Simulation summary

orthorhombic CN4Si2 in Aea2, scandium-for-carbon substitution by HSE06 (remark: this charge state isn't settled) -> distance from the Sc atom to its nearest neighbour, N (charge 0) 1.89 Å, displacement of the Sc atom from the lattice site (charge 0) 1.54 Å, distance from the Sc atom to its nearest neighbour, N (charge -1) 1.83 Å, displacement of the Sc atom from the lattice site (charge -1) 1.63 Å, distance from the Sc atom to its nearest neighbour, N (charge -2) 1.87 Å, displacement of the Sc atom from the lattice site (charge -2) 1.58 Å